First-principles data

We ran r²SCAN ΔSCF on r²SCAN+rVV10 geometries on an O atom (in HO2; bonded to H and O, and to Ru of the surface) of reacted O2 (turned into HO2 (with H from the slab, on Ru)) on Ru(0001) with one fcc-bound H atom per top-layer Ru atom (coverage 0.99 per nm²) (remark: other products may be lower) and found that its O 1s XPS peak position on a Fermi-referenced binding-energy scale calibrated with one measured line is 532.22 eV.
We ran RPBE ΔSCF on r²SCAN+rVV10 geometries on an O atom (bonded to C and Zr; one of 4 alike) of gaseous tetraisopropoxozirconium (Zr(OiPr)4) (isolated molecule) (remark: its lab check passed, but lacked some of these elements) and found that its oxygen 1s ionisation energy referred to the vacuum level and calibrated against one measured line is 536.15 eV and its shift in O 1s core ionisation energy relative to oxygen attached to 2 H in H2O gas is -3.75 eV.
We ran PBEsol ΔSCF on r²SCAN geometries on an O atom (bonded to 1 Al at 1.83 Å and 4 Mo at 2.21 to 2.54 Å; 1.2 Å outside the electrode's outer plane) in a stack of amorphous Al2O3 between Mo(110) electrodes with 6.2 more O per nm² (remark: atoms' shifts narrowly missed their lab check; one small model of the interface; the stack has a lower, rebuilt form; the oxide's binding energies are probably too high) and found that its Fermi-level-referenced O 1s binding energy (calibrated with one measured line) is 531.12 eV.
We ran r²SCAN ΔSCF on r²SCAN+rVV10 geometries on a surface O atom (bonded to H and Ga, and to Hf of the adsorbate; 0.7 Å below the adsorbate-free surface's top heavy atom) beside intact adsorbed HfCp(NMe2)3 on OH-terminated amorphous InGaZnO4 (6.9 OH nm⁻²) (coverage 0.86 per nm²) (remark: its lab check passed, but had no case like this; one small patch, and a learned potential made the glass; the surface is metastable, as it has a lower form) and found that its BE(O 1s) relative to E_vac of the surface prior to adsorption (single-line experimental calibration) is 536.56 eV, its O 1s relative binding energy (substrate line set to zero) is 2.01 eV, its O 1s XPS shift due to initial-state effects, measured from the substrate's own peak is 0.89 eV and its final-state term of ΔEB(O 1s) relative to the substrate peak is 1.12 eV.
When an O atom (in C2F3O2; bonded to C, and to Ti of the surface; one of 2 alike) of reacted CF3COOH (split into C2F3O2 (on Ti) and H (on N)) on bare TiN(100) (coverage 0.86 per nm²) is calculated with r²SCAN ΔSCF on r²SCAN+rVV10 geometries (remark: its lab check passed, but had no case like this; other products may be lower), the O 1s XPS peak position on a Fermi-referenced binding-energy scale calibrated with one measured line is 532.31 eV.
We ran r²SCAN ΔSCF on an O atom (bonded to 2 Zr at 2.10 to 2.43 Å and 2 Hf at 2.13 to 2.33 Å; 4.0 Å into the orthorhombic Hf0.5Zr0.5O2 from the electrode's outer plane that the polarization points away from) in a stack of orthorhombic Hf0.5Zr0.5O2 sandwiched between two TiN(111) electrodes with 5.6 extra O/nm² (remark: atoms' shifts narrowly missed their lab check; one small model of the interface; the oxide has a head-to-head domain wall; the oxide's binding energies are probably too high) and found that its Fermi-level-referenced O 1s binding energy (calibrated with one measured line) is 531.59 eV.
We ran r²SCAN ΔSCF on r²SCAN+rVV10 geometries on an O atom (in F4HOW; bonded to H and W; donating an H bond to O) of the adsorbed product of the step O-WF5* + H2O → O-WF4(OH)* + HF (earlier: WF6 binds at O-H and loses F as HF) on α-cristobalite SiO2(101) with 4.9 single silanols per nm² (coverage 0.61 per nm²) (remark: its lab check passed, but had no case like this; the product may have lower forms) and found that its BE(O 1s) relative to E_vac of the surface prior to adsorption (single-line experimental calibration) is 538.36 eV, its O 1s relative binding energy (substrate line set to zero) is 0.39 eV, its O 1s XPS shift due to initial-state effects, measured from the substrate's own peak is 1.09 eV and its final-state term of ΔEB(O 1s) relative to the substrate peak is -0.70 eV.
We ran PBEsol ΔSCF on r²SCAN+rVV10 geometries on a surface O atom (bonded to H and Al, and to Hf of the adsorbate; 0.1 Å below the adsorbate-free surface's top heavy atom) beside the adsorbed product of the step O-H* + HfCl4 → O-HfCl3* + HCl on OH-terminated amorphous Al2O3 (7.2 OH nm⁻²) (coverage 0.90 per nm²) (remark: its lab check passed, but had no case like this; one small patch, and a learned potential made the glass; the surface is metastable, as it has a lower form; the product may have lower forms) and found that its BE(O 1s) relative to E_vac of the surface prior to adsorption (single-line experimental calibration) is 538.00 eV and its O 1s relative binding energy (substrate line set to zero) is 1.95 eV.